Simulation summary

YInAl₂O₆ (No. 155)
functional: HSEsol
remark: doubtful: it includes the strain energy of another functional's geometry
energy of mixing from YAlO3 and InAlO3 in the R-3c structure: 15.45 meV/atom